{"compound": "gaseous La(OH)(OEt)2⁺", "system": "doublet, cation of: diethoxo(hydroxo)lanthanum", "method": "ωB97X-D3(BJ)", "net Hirshfeld charge on the La atom [e]": 1.17, "net Hirshfeld charge of the hydroxide ligand [e]": -0.28, "least positive Hirshfeld charge on one ethoxo ligand [e]": -0.21, "most positive Hirshfeld charge on one ethoxo ligand [e]": 0.32, "Hirshfeld atomic spin population of lanthanum": 0.01, "Hirshfeld spin population on the hydroxo ligand": 0.01}
{"compound": "single Pd atom adsorbed at a close-packed step of Mo(110)", "method": "RPBE", "remark": "the same calculation in r2SCAN+rVV10 missed its lab check on barriers", "hop barrier on the terrace at the top of the step [eV]": 0.405, "energy barrier for hops parallel to the step, at its lower edge [eV]": 0.269, "hopping barrier for interlayer transport down the step, measured from the upper-edge site [eV]": 0.652, "E_ES (hopping), descent saddle relative to terrace saddle [eV]": 0.370, "interlayer diffusion barrier by the exchange (push-out) mechanism, from the upper step edge [eV]": 1.068, "Ehrlich–Schwöbel barrier via atomic exchange (saddle-point energy at the step minus that on the terrace) [eV]": 0.786}
{"compound": "amorphous GeS2", "system": "reaction Ge-S + HCl → Ge-Cl + H-S of one molecule with one Ge-S bond, at one 2.27 Å bond picked as typical, with the attacked Ge bonded to 4 S, and the leaving S to 2 Ge at an angle of 82° to the bond", "method": "r²SCAN+rVV10", "remark": "this method missed its lab check on reaction energies; a learned potential made the glass", "reaction free energy (25 °C, 1 bar of each gas) [eV]": 0.36, "reaction free energy (400 °C, 1 bar of each gas) [eV]": 0.90, "reaction free energy (900 °C, 1 bar of each gas) [eV]": 1.59}
{"compound": "indium(III) phosphide", "space_group": "P6_3mc", "system": "(10-10)-oriented surface, wurtzite, 18.0 Å thick slab, relaxed (1×1) surface cell, cleaved between planes 2.41 Å apart, each face terminated by In and P, topmost P atom", "method": "r²SCAN", "out-of-plane displacement Δz from the bulk site (positive outward) [angstrom]": 0.24, "magnitude of the lateral shift from the unrelaxed bulk position [angstrom]": 0.15, "net Bader charge [e]": -0.81, "shortest phosphorus-indium distance [angstrom]": 2.446}
{"compound": "a-In–Ga–Zn–O with cation ratio In:Ga:Zn = 2:1:3", "system": "O atom (bonded to 2 In and 2 Zn; 2.81 Å from the defect) at interstitial H (charge -1; as H on metal; nearest metals Zn at 1.7 Å, Ga at 1.8 Å, In at 2.6 Å, Ga at 3.0 Å and Zn at 3.0 Å)", "method": "LAK on r²SCAN geometries", "remark": "such values missed their lab check; a learned potential made the glass; usually not the lowest form at this charge", "¹⁷O quadrupole coupling constant (C_Q) [MHz]": -3.10}
{"compound": "a-Ta2O5 with OH coverage of 4.7 nm⁻²", "system": "Zr atom (in C9H24N3Zr; bonded to 3 N, and to 2 O of the surface) of the adsorbed product of the step O-H* + Zr(NEtMe)4 → O-Zr(NEtMe)3* + HNEtMe, surface coverage 0.79 nm⁻²", "method": "r²SCAN+rVV10", "remark": "one small patch, and a learned potential made the glass; the surface is metastable, as it has a lower form; the product may have lower forms", "Zr-N bond length (min) [angstrom]": 2.03, "largest bond length d(Zr–N) [angstrom]": 2.13, "shortest Zr–O_surf bond distance [angstrom]": 2.11, "distance from Zr to the farthest surface O atom bonded to it [angstrom]": 2.35, "z − z(top heavy atom of the adsorbate-free surface) [angstrom]": 0.4}
{"compound": "monolayer WS2", "system": "etch step F2(g) → 2 F (together on 1 S) (F2 breaking its F-F bond), A_cell = 1.39 nm²", "method": "HSE06-D3(BJ)//r²SCAN+rVV10", "remark": "not checked against measurements", "E(product) − E(separated reactants) [eV]": -1.52}
{"compound": "HfB2", "space_group": "P6/mmm", "system": "interstitial Al", "method": "RPBE on r²SCAN geometries", "remark": "not checked against measurements; may not be converged with the cell's size; it pushes an atom of B off its site", "E_sol(Al) vs. bulk Al [eV]": 8.85}
{"compound": "interstitial carbon near the 4H-SiC(1-100)/SiO2 interface", "system": "in a-SiO2, 1.0 Å from interface 2, bonded to 1 C + 3 Si for q = +2 and 1 C + 2 Si for q = -2", "method": "TASK", "remark": "one site in one model; one charge is only metastable; includes a wider rearrangement of the stack; the defect moves or rebonds away from this site; not converged with the cell's size; the same calculation in HSE06 missed its lab check", "E_t − E_v (+1/0), 4H-SiC [eV]": -0.16, "E_t − E_v (0/-1), 4H-SiC [eV]": 3.79}
{"compound": "CH3CH2I* → CH3CHI* + H* on Ru(0001) with 1.3 2,3-dimethylbutadiene molecules per nm² preadsorbed", "system": "1.59 nm² cell, dmbd: 2,3-dimethylbutadiene", "method": "r²SCAN+rVV10//rev-vdW-DF2", "remark": "the same calculation in rev-vdW-DF2 missed its lab check on clean surfaces' barriers; only an estimate, as no saddle converged; further bonds break past the saddle; the top lies below the separated reactants or products", "transition-state energy relative to the adsorbed reactant [eV]": 0.61, "activation barrier for the back reaction starting from separately adsorbed products [eV]": -0.89}
{"compound": "bare, unpassivated (101) surface of the anatase polymorph of TiO2", "system": "surface Ti atom (bonded to 5 O, and to C of the adsorbate; 0.8 Å below the adsorbate-free surface's top heavy atom) beside intact adsorbed CO, surface coverage 0.86 nm⁻²", "method": "r²SCAN on r²SCAN+rVV10 geometries", "ground-state QTAIM charge of Ti [e]": 2.27, "Q_Bader of Ti (final state, incl. core-hole charge) [e]": 2.08}
{"compound": "orthorhombic (Pca2_1) HfO2(111) ferroelectric capacitor with Ru(0001) electrodes at zero bias", "system": "6 cation planes thick, hcp Ru strained to fit the film, abrupt single-domain model, polarization counted from cubic fluorite, with 1/2 O added for each outermost cation at its top interface", "method": "PBEsol with a finer k-mesh on r²SCAN+rVV10 geometries", "remark": "not checked against measurements", "energy per unit area for upward polarization relative to downward [J/m2]": -0.49}
{"compound": "low-density amorphous InGaZnO4 (5.24 g/cm³)", "system": "O atom (bonded to 2 In and 1 Zn; 3.98 Å from the defect) at interstitial H (charge +1; as a hydroxyl; nearest metals Zn at 2.4 Å, Zn at 2.4 Å, Zn at 2.7 Å, In at 2.8 Å and Ga at 2.9 Å)", "method": "HSE06 on r²SCAN geometries", "remark": "such values missed their lab check; a learned potential made the glass; includes a lasting rearrangement of the glass", "¹⁷O quadrupole coupling constant (C_Q) [MHz]": 5.41}
{"compound": "m-phase Hf0.5Zr0.5O2 (P21/c) containing lanthanum at 3.12% and phosphorus at 3.12% of all cations", "system": "unstressed, disorder represented by a single Hf15Zr15LaPO64 quasirandom cell", "method": "r²SCAN", "remark": "not checked against measurements", "energy relative to the polar orthorhombic Pca2_1 phase [meV per formula unit]": -31.7}
{"compound": "gas-phase reaction GaF3 + HBr → GaBrF2 + HF", "method": "CCSD(T)//ωB97X-D3(BJ)", "ΔH_rxn at 298 K [kJ mol⁻¹]": -45.4}
{"compound": "MoO2Cl2 adsorbed on Si-terminated tetragonal MoSi2(112) precovered with 6.5 CH3 per nm²", "system": "slab cell with a surface area of 1.24 nm²", "method": "RPBE//rev-vdW-DF2", "remark": "the same calculation in rev-vdW-DF2 missed its lab check on clean surfaces; the surface itself rearranges; the layer rearranges into a higher form than its reference, and a lower one may exist; it may split as it lands; the layer has a lower arrangement that the search missed; may include a further rebuilding of the surface", "ΔE_ads (negative for stable adsorption) [eV]": -0.01}